First-principles data

PbO(100) on AgCoO2(0001) was studied in r2SCAN+rVV10, where its work of separation equals 1.06 J m-2, its shortest interfacial contact distance equals 2.50 Å and its potential step due to the interface dipole equals -1.18 eV.

Within r2SCAN+rVV10, Ir2P(111) on LaTe(100) is found to have a work of separation of 2.31 J m-2, a shortest interfacial contact distance of 2.59 Å and a ΔΦ (Ir2P relative to LaTe) of 2.16 eV.

Within r2SCAN+rVV10, PbF2(110) on Sr3GeO(100) is found to have a work of separation of 1.96 J m-2, a shortest interfacial contact distance of 2.32 Å and a potential step due to the interface dipole of 0.613 eV.

tetragonal YSi2(001) on CaMg2Sb2(0001), coincidence cell 2 was studied in r2SCAN+rVV10 (remark: this method failed a lab check: work of separation), where its work of separation equals 0.807 J m-2.

Within r2SCAN+rVV10, Fm-3m Pt(111) on P6/mmm ZrB2(0001) is found to have a work of separation of 6.08 J m-2, a shortest interfacial contact distance of 2.58 Å and a ΔΦ (Pt relative to ZrB2) of 1.17 eV.

I4/mmm TiAl3(001) on C2/c SrGa4O7(110), fit 2 was studied in r2SCAN+rVV10 (remark: this method failed a lab check: work of separation), where its work of separation equals 2.21 J m-2.

Within r2SCAN+rVV10, AlF3(01-12) on Ca2Ge(001) is found to have a work of separation of 0.811 J m-2, a shortest interfacial contact distance of 2.23 Å and a potential step due to the interface dipole of 2.76 eV.

Ti2AlC(0001) on CoPt(101) was studied in r2SCAN+rVV10, where its work of separation equals 5.29 J m-2 and its shortest interfacial contact distance equals 2.47 Å.

Within r2SCAN+rVV10, Hf3Ge2(100) on Hf3Si2(100) is found to have a work of separation of 4.91 J m-2, a shortest interfacial contact distance of 2.53 Å and a ΔΦ (Hf3Ge2 relative to Hf3Si2) of -0.761 eV.

YCo5(11-21) on VP(10-10) was studied in r2SCAN+rVV10, where its work of separation equals 3.89 J m-2, its shortest interfacial contact distance equals 2.17 Å and its ΔΦ (YCo5 relative to VP) equals -0.899 eV.

Fm-3m Rb2O(110) on C2/c SrAl4O7(001) was studied in r2SCAN+rVV10, where its work of separation equals 1.93 J m-2, its shortest interfacial contact distance equals 1.76 Å and its potential step due to the interface dipole equals -3.18 eV.

Re(10-10) on hexagonal GaN(10-10) was studied in r2SCAN+rVV10 (remark: this method failed a lab check: work of separation), where its work of separation equals 2.82 J m-2.

Within r2SCAN+rVV10, YPtSb(100) on MgTa2O6(100) is found to have a work of separation of 1.04 J m-2, a shortest interfacial contact distance of 2.09 Å and a potential step due to the interface dipole of -0.944 eV.

Within r2SCAN+rVV10, LaSF(001) on ZnSe(110), coincidence cell 2 is found to have a work of separation of 0.292 J m-2, a shortest interfacial contact distance of 2.46 Å and a potential step due to the interface dipole of -0.401 eV.

Ni(001) on a tungsten carbide-type TaN(10−10) substrate was studied in r2SCAN+rVV10, where its work of separation equals 3.05 J m-2, its min(W_sep, 2γ_metal) equals 3.05 J m-2, its wetting angle equals 87.4 degrees and its interface distance d_int equals 1.82 Å.

Within r2SCAN+rVV10, Pm-3m SrTiO3(110) on Pmc21 InGaN2(100) [wurtzite (11-20)] is found to have a work of separation of 1.58 J m-2, a shortest interfacial contact distance of 1.90 Å and a potential step due to the interface dipole of -1.16 eV.

Fm-3m Ar(100) on Fm-3m SrO(100) was studied in r2SCAN+rVV10, where its work of separation equals 0.150 J m-2, its shortest interfacial contact distance equals 3.45 Å and its potential step due to the interface dipole equals -0.373 eV.

Within r2SCAN+rVV10, cubic C(100) on Ba4As2O(001) is found to have a work of separation of 0.668 J m-2, a shortest interfacial contact distance of 2.83 Å and a potential step due to the interface dipole of 1.81 eV.

Bi2Se3(0001) on CaMg2N2(0001) was studied in r2SCAN+rVV10, where its work of separation equals 0.529 J m-2, its shortest interfacial contact distance equals 2.82 Å and its potential step due to the interface dipole equals 1.05 eV.

Pnma CoB(001) on P42/mnm Ti2N(110) was studied in r2SCAN+rVV10, where its work of separation equals 4.96 J m-2, its shortest interfacial contact distance equals 2.20 Å and its ΔΦ (CoB relative to Ti2N) equals 1.59 eV.

Within r2SCAN+rVV10, R-3m KPrO2(10-14) on I4/mmm Sr4P2O(001) is found to have a work of separation of 0.692 J m-2, a shortest interfacial contact distance of 2.45 Å and a potential step due to the interface dipole of -1.37 eV.

Cr3Si(110) on MoO3(100) was studied in r2SCAN+rVV10 (remark: this method failed a lab check: work of separation), where its work of separation equals 2.73 J m-2.

Within r2SCAN+rVV10, Zr(0001) on Ca3SnO(110) (remark: this method failed a lab check: work of separation) is found to have a work of separation of 1.27 J m-2.

AlAs(111)B on Bi2Se3(0001), coincidence cell 2 was studied in r2SCAN+rVV10, where its work of separation equals 0.317 J m-2, its shortest interfacial contact distance equals 2.54 Å and its potential step due to the interface dipole equals 0.373 eV.

Au(100) on SrHfO3(010) was studied in r2SCAN+rVV10 (remark: this method failed a lab check: work of separation), where its work of separation equals 1.17 J m-2.

Au(100) on CaSc2O4(001) was studied in r2SCAN+rVV10 (remark: this method failed a lab check: work of separation), where its work of separation equals 1.12 J m-2.

I4/mmm MoSi2(001) on P21/c Ag2SiS3(001) was studied in r2SCAN+rVV10 (remark: this method failed a lab check: work of separation), where its work of separation equals 0.909 J m-2.

Within r2SCAN+rVV10, Sc2O3(110) on Lu2O3(110) is found to have a work of separation of 3.33 J m-2, a shortest interfacial contact distance of 2.08 Å and a potential step due to the interface dipole of 0.742 eV.

Within r2SCAN+rVV10, Ta(100) on ZrGeO4(001) (remark: this method failed a lab check: work of separation) is found to have a work of separation of 2.38 J m-2.

Within r2SCAN+rVV10, Fm-3m LiBr(100) on I4/mmm Tb2O2Te(102) is found to have a work of separation of 0.679 J m-2, a shortest interfacial contact distance of 1.86 Å and a potential step due to the interface dipole of -0.0774 eV.

Within r2SCAN+rVV10, BaNb4O6(001) on Ti2O(10-10) is found to have a work of separation of 2.92 J m-2, a shortest interfacial contact distance of 1.98 Å and a ΔΦ (BaNb4O6 relative to Ti2O) of -0.766 eV.

Fm-3m Au(111) on P21/m Zn3Mo2O9(001) was studied in r2SCAN+rVV10 (remark: this method failed a lab check: work of separation), where its work of separation equals 0.666 J m-2.